Calculated properties

compound; symmetry; theory; result
Ba₃Sn₂Sb₄; C2/m, no. 12; r²SCAN+rVV10; calculated bandgap energy 0.00 eV
TiFeSn; Pnma, no. 62; r²SCAN; average spin moment m_s per Fe site including the moments it induces 2.05 Bohr magnetons